DFT results

beta-brass (ZnCu) (Pm-3m), (110) surface, 8.4 Å thick layer by PBE (remark: doubtful) => electronic density of states near the Fermi level (within about 0.2 eV) 0.348 states/eV per atom